According to r2SCAN with a full core hole, an O atom (of a hydroxyl; neighbours In at 2.18 Å (which has 6 O), In at 2.25 Å (6 O); H at 0.967 Å; 0.97 Å from the defect) at interstitial H (charge +1; as a hydroxyl; nearest metals In at 2.7 Å, In at 2.8 Å, In at 3.0 Å, Ga at 3.2 Å and Ga at 3.3 Å) in low-density a-InGaZnO4 model with ρ = 5.53 g·cm⁻³ (remark: such values missed their lab check; a learned potential made the glass; includes a lasting rearrangement of the glass) has an O K-edge NEXAFS onset shift referenced to the same atom without the defect of 1.53 eV and an O K-edge absorption centroid shift relative to the same atom without the defect of 0.66 eV.
At the LAK with a full core hole on r2SCAN geometries level, an O atom (neighbours Ga at 1.85 Å (which has 4 O), Ga at 1.88 Å (4 O), Ga at 1.89 Å (5 O); 3.83 Å from the defect) at an O vacancy (charge +2; the missing O was bonded to 1 In and 2 Ga; nearest metals Ga at 2.1 Å, In at 2.1 Å, Ga at 2.6 Å, Ga at 3.0 Å and In at 3.5 Å) in amorphous InGaZnO_x (In/Ga/Zn molar ratio 1/4/1) (remark: such values missed their lab check; a learned potential made the glass) shows an O K-edge NEXAFS onset shift referenced to the same atom without the defect of 0.39 eV and an O K-edge absorption centroid shift relative to the same atom without the defect of -0.30 eV.